Relaxed structures from a DFT study of interstitial O near the interface of amorphous HfO2 on amorphous SiO2

They can include metastable forms and reference structures, such as a clean host or a free molecule. Learned potentials proposed many of the starting structures, and made any amorphous part.

A periodic cell (Hf80O301Si70, charge +2), relaxed in HSE06:
451
Lattice="11 11 0 -11 11 0 0 0 24.3671" pbc="T T T"
O -3.964 14.639 0.098
O 7.037 14.608 0.103
Hf -2.943 18.316 0.124
Hf -2.949 7.315 0.173
Hf -7.709 10.723 0.201
Hf 3.372 10.74 0.2
Si -3.003 13.323 0.176
Si 8.066 13.343 0.191
O 0.826 19.603 0.431
O 1.223 14.241 0.536
O 1.212 3.261 0.586
O 0.851 8.739 0.609
Hf -6.642 7.584 0.82
Hf 4.375 7.578 0.905
O -3.961 12.204 0.927
O 7.131 12.196 0.927
O -1.674 13.763 1.044
O -1.63 2.79 1.094
Hf -0.367 4.632 1.142
Hf -0.392 15.587 1.093
O -4.742 8.009 1.244
O 6.298 8.021 1.239
Hf -0.166 21.203 1.195
O -9.422 11.225 1.286
O 1.73 11.235 1.31
Hf -0.11 10.42 1.411
O -2.248 16.74 1.372
O -1.919 19.663 1.409
O -2.229 5.721 1.458
O -1.981 8.635 1.46
Hf -3.704 10.036 1.496
Hf 7.338 10.062 1.477
O -7.565 9.251 1.786
O -7.018 11.84 1.842
O 4.053 11.893 1.839
O 3.538 9.277 1.859
O -1.954 11.105 1.984
O 9.183 11.116 1.995
Hf 2.287 13.102 2.032
Hf -8.732 13.092 2.068
O 0.635 5.908 2.335
O 0.651 16.849 2.274
O 3.477 17.62 2.369
O 3.444 6.697 2.466
O -6.777 14.319 2.465
O 4.206 14.361 2.483
Hf 5.721 12.939 2.628
Hf -5.318 12.904 2.664
O -5.171 10.763 2.915
O 5.911 10.81 2.895
O 0.196 12.353 2.875
O -3.6 13.954 2.924
O 0.29 20.048 2.916
O 0.221 9.132 3.027
O 7.483 13.919 2.975
O 0.341 1.619 3.067
Hf -1.627 1.831 3.131
Hf -1.721 12.859 3.08
Hf -3.114 15.912 3.073
Hf 1.686 18.531 3.14
Hf -3.02 4.865 3.174
Hf 1.679 7.658 3.238
O -1.178 15.112 3.182
O -1.092 4.073 3.304
O 7.657 9.219 3.331
O 1.804 3.616 3.436
O -3.415 9.178 3.366
Hf -7.264 10.416 3.448
O 1.529 14.444 3.381
Hf -1.629 8.299 3.478
Hf 3.768 10.473 3.47
O -5.056 16.463 3.505
Hf -1.583 19.302 3.452
Hf 3.932 4.997 3.613
O -4.958 5.429 3.561
Hf 4.059 16.058 3.613
O 2.614 12.05 3.906
O -8.327 12.056 3.945
O -2.678 17.669 4.128
O -2.663 6.647 4.226
O -7.977 8.558 4.256
Hf 0.389 15.97 4.3
Hf 0.431 5.07 4.353
O 2.805 8.808 4.444
O -2.772 11.589 4.37
O 8.339 11.576 4.42
O -0.045 7.141 4.503
O 2.238 16.946 4.538
O -0.041 18.089 4.455
O 2.246 6.048 4.616
O -5.536 12.675 4.641
O 5.453 12.695 4.577
Hf 6.725 10.193 4.826
Hf -4.325 10.171 4.854
Hf 1.275 2.107 4.998
Hf 1.166 12.986 4.968
O -0.955 13.338 5.128
O -6.317 10.188 5.196
O 4.731 10.242 5.186
O -0.818 2.17 5.336
O -7.049 14.926 5.348
O 3.918 14.884 5.29
O -3.359 15.442 5.303
O -3.26 4.4 5.402
O -4.828 8.212 5.439
O 6.197 8.271 5.372
O -1.674 9.053 5.407
O -9.59 10 5.372
Hf -4.398 17.32 5.423
O -1.611 20.065 5.387
Hf -4.335 6.256 5.506
O 4.57 17.274 5.541
O 4.57 6.343 5.605
O 0.349 11.172 5.671
O 1.331 3.961 5.832
O 1.311 14.894 5.801
O -10.414 11.059 5.872
Hf -6.839 8.329 5.997
O -0.812 16.281 6.003
O -0.794 5.322 6.058
Hf 4.187 8.437 6.138
Hf -1.721 11.328 6.067
Hf 9.301 11.25 6.176
Hf -6.479 13.22 6.306
Hf 4.499 13.181 6.251
Hf -1.098 18.277 6.304
Hf -1.088 7.314 6.363
O -8.64 9.772 6.424
Hf -1.969 14.645 6.477
Hf 2.795 16.153 6.537
Hf -1.827 3.584 6.589
Hf 2.835 5.246 6.614
O 2.481 12.691 6.597
O 7.396 10.637 6.707
O -3.653 10.659 6.707
O -8.49 12.746 6.671
O -3.002 6.752 7.036
O -3.009 17.725 6.972
O -2.557 12.833 7.104
O 0.553 8.084 7.216
O 2.896 9.839 7.229
Hf 0.946 10.104 7.213
O 8.45 12.801 7.18
O 0.462 18.958 7.309
O 3.186 7.106 7.475
O 4.972 11.596 7.478
O 5.978 13.875 7.524
O 3.232 18.023 7.5
O -6.094 11.613 7.592
O -5.002 13.891 7.571
O -1.09 10.366 7.773
O 5.131 8.787 7.902
O -6.074 8.893 7.875
O 9.903 10.374 7.931
O 3.468 14.762 7.927
Hf 0.922 20.919 7.9
O 0.038 3.114 8.008
O 3.48 3.799 7.98
O 1.3 5.546 8.044
O 0.029 14.016 8.011
O 1.275 16.476 8.015
O -5.288 5.757 8.248
Hf -4.118 11.999 8.193
Hf 6.824 11.985 8.216
O 5.668 5.777 8.342
O -2.209 15.289 8.374
Hf 1.867 2.357 8.54
O -2.192 4.293 8.451
Hf 1.857 13.301 8.486
O 1.041 11.441 8.716
Hf 1.757 7.394 8.937
O -8.357 9.25 8.918
Hf 4.06 10.448 8.914
Hf -3.286 17.048 8.915
Hf 1.688 18.229 8.927
Hf -3.223 6.057 8.961
O -10.116 11.627 8.964
O -1.247 6.594 9.117
Hf -6.137 7.392 9.143
Hf -6.787 10.537 9.135
Hf 5.201 14.889 9.146
Hf -0.181 4.701 9.221
Hf -5.814 14.935 9.207
Hf -0.243 15.616 9.193
O -1.296 17.524 9.19
Hf 4.856 7.46 9.36
O 3.441 12.42 9.48
O 3.172 8.726 9.598
O -4.772 10.507 9.573
O 6.117 10.496 9.574
O -2.512 12.133 9.613
O -7.576 12.468 9.554
O 0.436 8.928 9.692
Hf -0.81 10.792 9.736
O 8.435 12.189 9.691
O 0.349 19.889 9.696
O -4.175 7.629 9.77
O 6.905 7.634 9.826
O 3.368 6.212 10.033
Hf 9.994 10.936 9.953
O 6.015 13.223 10.047
O -5 13.204 10.087
O 3.305 17.46 10.088
O -4.098 4.625 10.182
O -4.046 15.582 10.173
O 1.381 3.591 10.319
O 1.383 14.559 10.264
O 0.861 6.213 10.511
O 0.822 17.15 10.517
O -1.963 9.305 10.63
Hf -3.006 13.873 10.602
Hf 7.991 13.962 10.65
O 9.002 9.325 10.736
O -1.174 14.727 10.85
O -1.162 3.779 10.891
Hf -0.65 7.661 10.878
O -6.185 8.616 10.933
O 3.992 14.869 10.871
Hf -0.736 18.634 10.9
Hf -3.928 9.368 10.983
Hf 6.991 9.392 11.03
O -6.971 14.861 10.981
O -0.137 11.953 11.128
O 5.059 8.44 11.3
O 3.925 10.743 11.3
O -7.152 10.814 11.325
O -0.315 0.984 11.399
Hf 4.166 12.813 11.405
Hf 2.514 5.187 11.511
Hf -6.831 12.886 11.483
Hf 2.49 16.154 11.498
O -2.175 6.606 11.745
Hf 0.262 13.68 11.872
O -2.171 17.645 11.904
Hf 0.261 2.744 11.964
Si -6.911 9.446 12.149
Si 4.133 9.43 12.222
O -3.7 10.887 12.172
O 7.269 10.954 12.177
O 2.377 13.035 12.365
O -8.646 13.065 12.425
O -3.092 13.41 12.462
O 7.855 13.485 12.5
O 0.317 18.819 12.535
O 0.32 7.736 12.559
O -3.862 8.131 12.862
O -5.543 12.644 12.926
O 5.417 12.696 12.896
O 7.178 8.246 13.008
O -8.152 8.825 12.957
O 2.834 8.81 12.951
O 0.991 15.433 12.957
O 0.929 4.482 13.051
O 3.435 5.976 13.073
Si -3.994 12.199 13.06
Si 6.961 12.249 13.081
O 3.418 16.915 13.074
Si -2.712 6.976 13.202
O -5.797 9.701 13.302
Si -2.692 18.087 13.342
O 5.149 9.797 13.462
Si 1.82 12.524 13.849
O 0.304 13.023 13.764
O 0.323 2.09 13.872
O -9.145 10.944 13.936
O 1.894 10.948 13.929
Si -9.185 12.528 13.911
O -3.373 5.785 14.05
Si -0.04 7.606 14.113
Si -4.874 8.641 14.091
Si 0.012 18.627 14.096
O -1.66 7.755 14.157
Si 6.112 8.733 14.197
O -1.382 15.228 14.226
O -3.35 16.904 14.204
Si 2.17 9.434 14.313
Si -8.786 9.451 14.339
O -1.588 18.829 14.267
Si 4.283 6.101 14.434
O -5.685 7.307 14.394
Si 0.209 15.617 14.426
Si 4.278 17.037 14.43
O -1.388 4.219 14.459
O 5.305 7.381 14.497
Si 0.205 4.633 14.55
O -3.554 11.914 14.578
O 7.375 11.958 14.611
O -5.955 15.676 14.628
O 4.999 15.601 14.668
O 0.404 17.193 14.687
O 0.347 6.221 14.813
O 0.796 8.775 14.829
O 2.774 13.188 14.934
O 0.897 19.718 14.875
O -8.168 13.118 14.981
Si -2.616 15.794 15.137
Si -2.699 4.84 15.2
O -3.958 9.367 15.195
O 7.056 9.437 15.305
O 3.223 9.339 15.521
O -7.71 9.427 15.54
Si -3.375 10.825 15.728
Si 7.726 10.887 15.747
O -3.786 14.838 15.736
O -3.837 3.839 15.796
O 3.422 6.305 15.806
O 0.679 14.917 15.799
O 3.513 17.348 15.835
O 0.743 3.952 15.912
Si 5.545 14.876 16.024
Si -5.393 14.965 15.978
O 9.31 10.968 16.131
O -1.853 10.874 16.294
O 4.902 13.411 16.318
O -6.006 13.499 16.285
O -2.152 5.744 16.422
Si 3.338 12.999 16.437
O -1.861 16.443 16.399
Si -7.53 13.017 16.46
O 0.224 12.479 16.812
O 0.405 1.448 16.853
Si 3.36 9.963 16.999
O -4.295 11.225 16.98
O 2.994 11.522 16.957
Si -7.638 9.951 17.07
O 7.05 11.275 17.15
O -7.727 11.546 17.059
Si 0.831 13.979 17.103
Si 0.967 2.964 17.171
O -5.928 15.861 17.235
Si 4.315 17.218 17.25
Si 4.138 6.196 17.261
O 4.991 15.74 17.29
O 2.567 2.955 17.417
O -5.379 7.169 17.374
O 4.884 9.95 17.411
Si 10.081 11.66 17.394
O 2.427 13.939 17.392
Si -1.039 11.679 17.454
O 5.177 7.395 17.572
O -6.22 9.61 17.702
Si -2.019 5.778 18.026
O 2.502 9.076 18.025
O -8.664 9.158 18.028
Si -2.133 16.731 17.954
O -3.476 17.552 18.079
O -1.762 1.791 18.212
Si -4.86 10.3 18.152
Si 6.198 10.382 18.163
O -1.925 12.825 18.212
O 3.021 6.425 18.41
O 0.077 14.499 18.444
O 3.289 17.644 18.412
O 0.255 3.425 18.55
O -0.653 6.506 18.484
O -3.904 9.043 18.486
O 10.399 10.534 18.52
O -0.906 17.596 18.502
O -2.192 4.299 18.616
Si -4.452 7.527 18.648
Si 6.392 7.502 18.628
O 6.94 9.018 18.619
O -0.604 10.641 18.62
O -3.189 6.591 18.709
O -2.361 15.363 18.771
Si -1.253 3.085 19.047
Si -1.389 14.117 19.043
Si 2.645 7.867 19.093
Si 2.6 18.952 19.093
O -5.057 11.199 19.458
O 5.933 11.264 19.474
O 1.198 18.51 19.666
O 1.249 7.695 19.82
Si -0.277 7.239 19.875
Si -0.351 18.225 19.864
O -5.202 7.268 20.045
Si 9.911 10.216 20.035
O 5.967 7.036 20.123
Si -1.108 10.195 20.098
O 3.733 8.329 20.217
O -1.134 8.586 20.166
O -1.09 19.619 20.24
O -7.48 8.454 20.348
O 8.431 10.787 20.327
O -2.589 10.756 20.402
Si 7.016 11.49 20.638
O -1.354 2.891 20.661
Si -4.015 11.454 20.65
O -1.398 13.846 20.652
O -3.862 13.042 20.808
O 7.192 13.071 20.83
O -0.486 6.185 21.096
Si 4.778 7.489 21.126
Si -6.345 7.581 21.121
O 10.925 10.941 21.081
O -0.565 17.148 21.061
O -0.116 10.836 21.212
Si -2.649 2.846 21.634
Si -2.7 13.806 21.62
O 3.94 17.228 21.642
O 3.959 6.232 21.723
O -3.203 4.303 22.044
O -4.683 10.865 21.984
O 6.384 10.883 21.98
O -3.232 15.274 22.018
O -5.597 8.402 22.328
O 5.456 8.42 22.292
O 1.044 18.478 22.495
O 0.983 1.853 22.603
Si -10.569 11.316 22.556
Si 0.445 11.303 22.64
O 1.014 12.836 22.568
Si -0.322 17.547 22.611
Si -0.324 6.574 22.66
O 1.026 7.52 22.663
O 2.602 15.074 22.733
O -5.817 15.17 22.719
O 5.202 15.186 22.686
O 2.585 4.09 22.795
Si 3.875 16.111 22.825
Si 3.873 5.108 22.898
O -9.273 10.262 22.889
Si -4.865 9.676 23.02
Si 6.187 9.684 23
O 1.757 10.267 22.968
O -2.487 13 23.03
O 8.599 13.049 23.045
O -1.552 18.409 23.143
Si -4.32 4.577 23.194
O -1.593 7.398 23.157
Si -4.328 15.579 23.176
Si 1.624 19.635 23.417
Si 1.956 2.786 23.523
Si 1.985 13.775 23.478
Si 1.614 8.676 23.579
O -4.234 17.11 23.598
O -0.176 5.331 23.7
O -4.244 6.09 23.67
O 10.43 10.946 23.741
O -0.166 16.312 23.656
O -7.8 8.601 23.766
O -3.494 9.304 23.807
O 7.556 9.313 23.79
O 3.214 8.599 23.864
O -0.499 11.037 23.893
O -7.934 12.776 24.137
O 3.11 12.782 24.099
O 3.904 16.917 24.211
O 3.928 5.898 24.298
O -5.755 10.241 24.265
O 5.317 10.257 24.258

A periodic cell (Hf80O301Si70, charge +1, net moment 1 μB), relaxed in HSE06:
451
Lattice="11 11 0 -11 11 0 0 0 24.3671" pbc="T T T"
O 7.018 14.63 0.08
O -3.976 14.662 0.077
Hf -2.962 18.323 0.129
Hf -2.993 7.33 0.178
Hf -7.744 10.727 0.236
Hf 3.365 10.774 0.218
Si -3.027 13.341 0.182
Si 8.031 13.362 0.197
O 0.794 19.623 0.422
O 1.228 14.274 0.538
O 1.177 3.285 0.571
O 0.911 8.796 0.705
Hf -6.683 7.582 0.849
Hf 4.355 7.594 0.896
O -3.998 12.233 0.932
O 7.104 12.228 0.958
O -1.671 2.809 1.104
O -1.707 13.767 1.067
Hf -0.417 15.582 1.115
Hf -0.416 4.648 1.159
O -4.79 8.001 1.225
O 6.273 8.025 1.215
Hf -0.21 21.215 1.187
O -9.469 11.244 1.278
O 1.733 11.342 1.313
O -2.029 8.656 1.439
O -1.946 19.698 1.379
O -2.277 5.775 1.518
Hf -3.754 10.061 1.496
Hf 7.305 10.074 1.472
Hf -0.109 10.528 1.486
O -2.287 16.806 1.464
O -7.618 9.25 1.834
O 4.087 11.921 1.84
O 3.532 9.321 1.857
O -7.066 11.85 1.867
O -2.016 11.111 1.988
O 9.139 11.127 1.983
Hf -8.772 13.106 2.05
Hf 2.38 13.189 2.016
O 0.626 5.927 2.295
O 0.641 16.831 2.257
O 3.463 17.654 2.423
O 3.432 6.724 2.454
O -6.819 14.351 2.483
O 4.2 14.395 2.51
Hf -5.372 12.928 2.7
Hf 5.716 12.959 2.699
O -5.224 10.771 2.933
O 5.892 10.803 2.93
O 0.076 12.248 2.949
O 0.24 20.042 2.893
O 0.27 1.646 3.037
O 0.168 9.189 3.038
O -3.664 14.003 2.95
O 7.45 13.99 3.017
Hf -1.694 1.86 3.111
Hf -1.816 12.857 3.109
Hf 1.633 7.707 3.179
O -1.219 15.099 3.198
Hf -3.134 15.951 3.182
Hf 1.659 18.553 3.176
O -1.115 4.109 3.296
Hf -3.039 4.945 3.28
O -3.497 9.148 3.334
O 7.59 9.146 3.291
O 1.437 14.402 3.334
O 1.737 3.62 3.419
Hf -1.686 8.328 3.429
Hf -1.628 19.273 3.415
Hf -7.316 10.425 3.49
Hf 3.76 10.497 3.479
Hf 3.929 5.049 3.644
O -5.063 16.483 3.613
O -4.958 5.488 3.655
Hf 4.069 16.112 3.682
O -8.433 12.029 3.935
O 2.58 12.062 3.868
Hf 0.405 5.119 4.323
Hf 0.367 15.944 4.279
O -2.662 17.661 4.29
O -2.631 6.693 4.35
O -0.067 7.18 4.419
O -8.156 8.642 4.395
O 2.765 8.823 4.422
O -2.879 11.594 4.369
O 8.243 11.574 4.367
O -0.068 18.068 4.39
O 2.201 16.919 4.535
O 2.212 6.069 4.591
O -5.642 12.697 4.647
O 5.36 12.694 4.609
Hf 6.687 10.094 4.826
Hf 1.208 2.174 4.932
Hf -4.379 10.118 4.864
Hf 1.092 12.926 4.928
O -1.035 13.298 5.147
O -6.372 10.174 5.227
O 4.703 10.193 5.201
O -0.911 2.221 5.316
O 3.872 3.907 5.335
O -1.747 9.126 5.338
O 3.858 14.862 5.282
O -1.663 20.076 5.316
O 0.941 21.013 5.32
O 6.154 8.188 5.428
O -3.368 15.421 5.402
O -3.275 4.441 5.473
O -4.874 8.175 5.462
O 4.484 6.311 5.587
Hf -4.466 17.225 5.635
O 4.51 17.251 5.556
Hf -4.421 6.233 5.702
O 0.269 11.148 5.676
O -10.586 11.152 5.718
O 1.259 3.99 5.816
O 1.254 14.831 5.763
O -0.81 5.361 6.029
O -0.822 16.247 5.989
Hf -6.885 8.342 6.118
Hf 4.124 8.394 6.123
Hf -1.818 11.316 6.07
Hf -1.168 7.351 6.237
Hf 9.111 11.367 6.163
Hf -1.172 18.23 6.198
Hf 4.411 13.188 6.308
Hf -6.547 13.213 6.35
Hf 2.717 16.112 6.534
Hf -1.809 3.634 6.623
Hf 2.782 5.199 6.608
O 2.396 12.619 6.586
O -8.6 12.718 6.61
Hf -1.944 14.594 6.552
O -3.722 10.643 6.706
O 7.273 10.704 6.678
O -2.962 17.749 7.034
O -2.945 6.825 7.079
O 0.473 8.072 7.144
O -2.641 12.815 7.146
Hf 0.837 10.111 7.237
O 8.325 12.89 7.174
O 0.424 18.852 7.206
O 2.784 9.723 7.334
O 3.083 17.994 7.349
O -8.279 9.735 7.397
O 3.174 7.05 7.473
O -6.132 11.569 7.542
O 4.875 11.58 7.527
Hf 0.751 20.851 7.544
O -5.089 13.889 7.604
O 5.871 13.916 7.555
O -1.186 10.326 7.766
O 9.751 10.344 7.803
O -5.956 8.712 7.903
O 5.086 8.769 7.884
O 3.417 14.667 7.893
O 0.006 3.112 8.01
O 3.421 3.713 7.954
O 1.272 5.54 8.044
O -0.026 14.016 8.003
O -5.169 5.793 8.09
O 1.287 16.389 8.06
O -5.193 16.769 8.108
Hf -4.24 11.972 8.232
Hf 6.705 12.066 8.256
Hf 1.816 2.248 8.51
O -2.19 4.278 8.515
Hf 1.812 13.259 8.476
O -2.212 15.251 8.451
O -10.217 11.522 8.75
O 0.899 11.467 8.709
Hf 1.672 7.439 8.804
Hf 1.761 18.253 8.847
Hf 4.019 10.345 8.941
Hf -3.223 17.024 8.94
Hf -3.196 6.067 8.958
Hf -6.976 10.331 8.952
Hf 5.094 15.034 9.187
Hf -0.214 15.593 9.237
Hf -0.152 4.676 9.276
O -1.197 6.525 9.269
Hf 4.902 7.376 9.316
Hf -5.896 15.016 9.252
O -1.224 17.472 9.267
Hf -6.073 7.377 9.377
O -7.708 12.256 9.511
O 3.328 12.29 9.487
O 0.512 19.899 9.476
O 0.426 8.952 9.611
O -4.913 10.435 9.584
O 6.1 10.489 9.586
O -7.793 8.467 9.665
O 3.189 8.507 9.659
Hf -0.907 10.807 9.739
O -2.585 12.112 9.651
O 8.415 12.24 9.653
O -4.049 7.625 9.82
O 6.939 7.616 9.784
Hf 9.982 10.981 9.793
O 3.69 16.834 9.863
O 3.804 5.801 9.954
O 5.974 13.257 10.002
O -5.057 13.199 10.059
O -4.161 4.687 10.198
O -4.118 15.617 10.191
O 1.383 3.547 10.297
O 1.366 14.509 10.273
O 1.072 6.277 10.502
O 1.038 17.231 10.536
O 9.08 9.316 10.588
Hf -3.057 13.888 10.599
Hf 7.962 14.019 10.607
O -1.933 9.284 10.676
Hf -0.594 18.708 10.848
O -1.151 3.739 10.921
Hf -0.585 7.69 10.92
O -1.187 14.675 10.885
Hf -3.939 9.372 11.007
Hf 7.051 9.362 10.974
O -7.02 14.639 11.019
O 3.992 14.669 10.967
O 3.891 10.6 11.244
O -0.179 11.892 11.162
O -0.227 0.927 11.258
O -5.867 8.333 11.313
O 5.13 8.359 11.266
O -7.107 10.575 11.271
Hf -6.825 12.664 11.398
Hf 4.164 12.686 11.371
Hf 2.611 5.089 11.463
Hf 2.572 16.044 11.468
Hf 0.282 2.66 11.947
O -2.029 6.637 11.89
Hf 0.256 13.611 11.891
O -2.015 17.694 11.872
O 7.384 10.906 12.131
Si -6.814 9.305 12.225
Si 4.183 9.324 12.188
O -3.679 10.907 12.169
O 2.37 12.909 12.343
O -8.641 12.898 12.368
O 7.832 13.469 12.443
O -3.184 13.444 12.464
O 0.334 18.979 12.536
O 0.373 7.852 12.6
O 5.436 12.551 12.847
O -5.596 12.558 12.915
O 1.047 15.348 12.95
O 1.018 4.382 13.021
O 3.499 5.938 13.005
O -3.721 8.216 12.975
O 7.262 8.226 12.961
O -8.063 8.7 13.046
O 2.929 8.72 12.999
Si 7 12.193 13.021
O 3.495 16.88 13.006
Si -4.032 12.191 13.068
Si -2.603 7.045 13.318
Si -2.595 18.083 13.303
O -5.779 9.74 13.426
O 5.229 9.757 13.385
O 0.34 1.965 13.83
Si 1.839 12.444 13.841
O 0.321 12.945 13.781
Si -9.151 12.434 13.874
O -9.061 10.858 13.996
O 1.933 10.87 13.956
O -3.296 5.843 14.134
Si -4.821 8.661 14.144
Si 6.18 8.698 14.139
O -3.269 16.875 14.124
Si 0.059 18.647 14.083
Si 0.061 7.606 14.152
O -1.337 15.178 14.223
O -1.545 7.781 14.302
O -1.541 18.823 14.286
O -1.343 4.188 14.379
Si 4.335 6.078 14.373
O -5.621 7.295 14.367
O 5.374 7.343 14.427
Si -8.701 9.365 14.396
Si 2.286 9.375 14.352
Si 0.253 15.586 14.396
Si 4.343 17.029 14.369
Si 0.256 4.585 14.492
O -3.578 11.909 14.589
O 7.421 11.925 14.557
O 5.066 15.594 14.619
O -5.915 15.654 14.587
O 0.438 17.172 14.573
O 0.44 6.165 14.731
O 0.96 8.68 14.938
O -8.171 13.115 14.935
O 2.794 13.152 14.905
O 0.968 19.654 14.939
Si -2.576 15.778 15.104
Si -2.621 4.804 15.189
O -3.942 9.367 15.297
O 7.081 9.408 15.277
O 3.376 9.354 15.535
O -7.636 9.348 15.606
O 3.472 6.314 15.74
Si 7.722 10.87 15.718
O -3.759 14.841 15.714
O -3.784 3.82 15.774
Si -3.378 10.847 15.764
O 0.711 14.929 15.796
O 3.54 17.323 15.762
O 0.745 3.905 15.872
Si -5.37 14.954 15.947
Si 5.595 14.885 15.986
O 9.289 10.954 16.16
O -1.85 10.913 16.318
O 4.928 13.431 16.288
O -6.003 13.497 16.253
O -1.995 5.61 16.439
Si -7.531 13.011 16.41
Si 3.369 13.004 16.406
O -1.841 16.451 16.371
O 0.25 12.488 16.829
O 0.395 1.43 16.856
O 3.035 11.53 16.946
Si 3.377 9.968 17.025
O -4.291 11.26 17.022
O -7.736 11.54 17.008
Si 0.967 2.945 17.148
Si -7.627 9.95 17.101
O 6.975 11.273 17.081
Si 0.864 13.988 17.099
Si 4.173 6.211 17.203
O 5.051 15.777 17.24
O -5.911 15.863 17.194
Si 4.321 17.232 17.189
O -5.418 7.237 17.345
O 2.568 2.938 17.385
Si 10.072 11.654 17.407
O 2.463 13.945 17.366
O 5.227 7.397 17.515
Si -1.019 11.697 17.475
O 4.84 9.921 17.598
O -6.235 9.662 17.806
Si -2.105 16.738 17.929
Si -1.993 5.747 18.038
O 2.441 9.076 17.984
O -8.681 9.164 18.038
O -3.449 17.552 18.073
O -1.765 1.789 18.233
Si -4.85 10.332 18.196
Si 6.221 10.388 18.175
O -1.892 12.845 18.24
O 3.046 6.449 18.342
O 3.271 17.633 18.343
O 0.119 14.514 18.446
O 0.252 3.427 18.522
O -0.656 6.505 18.522
O -3.905 9.06 18.51
O 10.397 10.527 18.527
O -0.88 17.6 18.489
O -3.211 6.592 18.576
Si -4.463 7.542 18.613
Si 6.421 7.517 18.595
O 6.999 9.027 18.583
O -0.592 10.659 18.645
O -2.194 4.306 18.713
O -2.323 15.375 18.757
Si -1.239 3.078 19.069
Si 2.642 7.87 19.052
Si -1.346 14.141 19.055
Si 2.603 18.932 19.066
O -5.035 11.228 19.503
O 6.006 11.289 19.477
O 1.222 18.469 19.675
O 1.275 7.659 19.824
Si -0.262 7.244 19.899
Si -0.333 18.209 19.865
O -5.182 7.236 20.023
Si 9.937 10.206 20.048
O 5.969 7.067 20.09
Si -1.094 10.211 20.124
O 3.734 8.344 20.165
O -1.1 8.602 20.186
O -1.056 19.609 20.246
O -7.461 8.436 20.304
O -2.578 10.756 20.438
O 8.465 10.773 20.377
O -1.306 2.873 20.688
Si -3.989 11.485 20.687
Si 7.06 11.503 20.659
O -1.358 13.888 20.668
O -3.816 13.072 20.804
O 7.236 13.084 20.827
O -0.481 6.205 21.129
Si 4.774 7.515 21.09
Si -6.325 7.588 21.095
O -0.57 17.14 21.066
O -0.033 21.937 21.071
O -0.111 10.858 21.244
Si -2.615 2.855 21.647
Si -2.667 13.841 21.629
O 3.958 6.256 21.695
O 3.951 17.257 21.657
O -3.182 4.313 22.034
O -4.672 10.935 22.03
O 6.389 10.917 21.991
O -3.218 15.305 22.01
O -5.604 8.462 22.275
O 5.44 8.457 22.253
O 1.031 18.47 22.509
O 0.993 1.862 22.595
Si -10.557 11.323 22.554
O 1.017 12.854 22.589
Si -0.345 17.547 22.62
Si -0.362 6.611 22.691
O 0.981 7.566 22.73
Si 0.437 11.326 22.678
O 2.596 15.102 22.723
O -5.817 15.195 22.682
O 5.201 15.198 22.654
O 2.585 4.105 22.788
Si 3.88 16.127 22.825
Si 3.872 5.13 22.873
O -9.267 10.266 22.896
Si -4.892 9.713 23.022
Si 6.172 9.704 22.991
O 1.748 10.294 23.01
O -2.476 13.031 23.04
O 8.594 13.057 23.062
O -1.573 18.419 23.138
Si -4.322 4.59 23.165
O -1.638 7.437 23.156
Si -4.331 15.599 23.155
Si 1.609 19.637 23.422
Si 1.945 2.808 23.524
Si 1.988 13.806 23.483
O -4.254 6.107 23.624
Si 1.604 8.709 23.637
O -4.242 17.13 23.576
O -0.238 5.36 23.721
O 10.422 10.958 23.72
O -0.222 16.314 23.672
O -7.818 8.596 23.79
O -3.535 9.323 23.817
O 7.534 9.321 23.783
O 3.212 8.621 23.863
O -0.505 11.06 23.931
O 3.136 12.837 24.107
O -7.959 12.797 24.166
O 3.906 16.908 24.23
O 3.928 5.92 24.272
O -5.794 10.257 24.27
O 5.307 10.281 24.25
